First-principles data

With r2SCAN meta-GGA, we obtain for AgCu2MnS4 in I-42m a product of resistivity and electron mean free path along the least favourable axis of 25.0 ×10⁻¹⁶ Ω m² and a current spin polarization of 100 %.